(110)-oriented Fe$_4$Mo surface [I4/m], 18.0 Å thin film by MS-B86bl (remark: doubtful) -> density of states within about 0.2 eV of the Fermi level 0.683 states/eV per atom, spin polarisation near the Fermi level -1.93 %, largest spin moment on one atom 2.757 μB
Au3Al2 [Pnma], (100) surface, 17.9 Å film by HSEsol -> density of states within about 0.2 eV of the Fermi level 0.268 states/eV per atom
Nb4W3, (0001) film, about 13 Å thick ({111} on the underlying cubic axes), with V for the outermost W by vdW-DF-cx -> density of states within about 0.2 eV of the Fermi level 0.900 states/eV per atom, spin polarisation near the Fermi level 2.21 %, largest spin moment on one atom 0.801 μB
(11$\bar{2}$0)-oriented GaPd$_2$Ba surface [P6$_3$/mmc], 8.8 Å thin film by HSEsol -> density of states within about 0.2 eV of the Fermi level 0.449 states/eV per atom
Cr$_4$W [I4/m] by OFR2 -> density of states within about 0.2 eV of the Fermi level 0.669 states/eV per atom
Pd2B [Pnnm], (010) surface, 5.1 Å film by HSEsol (remark: doubtful) -> density of states within about 0.2 eV of the Fermi level 0.361 states/eV per atom
Hf$_2$CN [I4$_1$/amd] by DFT-r2SCAN -> density of states within about 0.2 eV of the Fermi level 0.199 states/eV per atom
(110)-oriented CuAu$_5$ surface [P4/mmm], 6.1 Å thin film by DFT-HSE06 (remark: doubtful) -> density of states within about 0.2 eV of the Fermi level 0.277 states/eV per atom
(100)-oriented NbYSi surface [P4/nmm], 9.9 Å thin film by SOGGA -> density of states within about 0.2 eV of the Fermi level 1.073 states/eV per atom
(0001)-oriented InCu$_3$ surface [P6$_3$/mmc], 6.4 Å thin film by DFT-r2SCAN -> density of states within about 0.2 eV of the Fermi level 0.393 states/eV per atom
Y$_2$MgCa, (110)-oriented slab, thickness: approx. 8 Å, indexing: ordered cell by EV93 -> density of states within about 0.2 eV of the Fermi level 1.415 states/eV per atom
LaRhAsF [P4/nmm] by r2SCAN+SOC -> density of states within about 0.2 eV of the Fermi level 0.428 states/eV per atom
PtIn4 [P4/nbm], (101) surface, 8.5 Å film by WC -> density of states within about 0.2 eV of the Fermi level 0.501 states/eV per atom
(100)-oriented Zn$_9$Mg$_2$Ca surface [C2/m], 12.7 Å thin film by DFT-HSE06 -> density of states within about 0.2 eV of the Fermi level 0.262 states/eV per atom
Ca6PdAu5 [Cmmm], (010) surface, 15.1 Å film by TM -> density of states within about 0.2 eV of the Fermi level 0.624 states/eV per atom
BaPdZn2 [Cmcm], (001) surface, 11.3 Å film by DFT-PBEsol -> density of states within about 0.2 eV of the Fermi level 0.497 states/eV per atom
(100)-oriented AlPdMg$_4$ surface [I422], 10.1 Å thin film by DFT (LDA) (remark: doubtful) -> density of states within about 0.2 eV of the Fermi level 0.455 states/eV per atom
Co$_2$Sc$_3$Si$_4$ [C2/m] by vdW-DF3-opt2 -> density of states within about 0.2 eV of the Fermi level 0.611 states/eV per atom
(11$\bar{2}$0)-oriented ordered Mg$_2$IrGe$_{0.5}$Si$_{0.5}$ surface [P$\bar{6}$m2], 10.5 Å thin film by DFT-r2SCAN -> density of states within about 0.2 eV of the Fermi level 0.423 states/eV per atom
(110)-oriented InZnPt surface [F$\bar{4}$3m], 10.9 Å thin film by DFT-PBEsol (remark: doubtful: the k-mesh, or the interpolation on it, may be too coarse) -> density of states within about 0.2 eV of the Fermi level 0.450 states/eV per atom
MnNi3Ga2 [P-3m1], (10-10) surface, 3.5 Å film by DFT-PBEsol -> density of states within about 0.2 eV of the Fermi level 0.682 states/eV per atom, spin polarisation near the Fermi level -36.12 %, largest spin moment on one atom 3.509 μB
(0001)-oriented Pt$_2$Te surface [P6$_3$/mmc], 17.4 Å thin film by mBEEF -> density of states within about 0.2 eV of the Fermi level 0.375 states/eV per atom
VTlF2, (11-20) film, about 10 Å thick (on the ordered crystal's own axes), with Ga for the outermost Tl by DFT-HSE06 (remark: doubtful) -> density of states within about 0.2 eV of the Fermi level 0.128 states/eV per atom, spin polarisation near the Fermi level 1.28 %
V6Mo [C2/m], (100) surface, 8.9 Å film by DFT (LDA) -> density of states within about 0.2 eV of the Fermi level 1.395 states/eV per atom
CoZrC [P$\bar{6}$2m] by DFT (LDA) -> density of states within about 0.2 eV of the Fermi level 0.766 states/eV per atom, spin polarisation near the Fermi level 4.26 %, largest spin moment on one atom 0.455 μB
(11$\bar{2}$0)-oriented Ni$_3$PdCo surface [R3m], 5.1 Å thin film by DFT-PBEsol -> density of states within about 0.2 eV of the Fermi level 1.538 states/eV per atom, spin polarisation near the Fermi level -80.01 %, largest spin moment on one atom 1.958 μB
CuClI [P-1] by MS-PBEl -> density of states within about 0.2 eV of the Fermi level 0.565 states/eV per atom
GaRu$_4$Ti$_5$ [P4/mmm] by mBEEF (remark: doubtful) -> density of states within about 0.2 eV of the Fermi level 0.463 states/eV per atom
(001)-oriented NiPd$_2$Te$_4$ surface [C2/m], 11.6 Å thin film by DFT-HSE06 -> density of states within about 0.2 eV of the Fermi level 0.482 states/eV per atom
SnAgAu$_4$, (010)-oriented slab, ≈13-Å-thick layer with the outermost Au substituted by In, indices in the ordered crystal's lattice basis by TASK -> density of states within about 0.2 eV of the Fermi level 0.284 states/eV per atom
(101)-oriented ordered YGa$_{0.2}$Al$_{0.8}$ surface [P4/mmm], 10.5 Å thin film by DFT-r2SCAN -> density of states within about 0.2 eV of the Fermi level 0.582 states/eV per atom
(100)-oriented In$_2$Nb$_5$ surface [C2/m], 9.9 Å thin film by DFT-r2SCAN -> density of states within about 0.2 eV of the Fermi level 0.765 states/eV per atom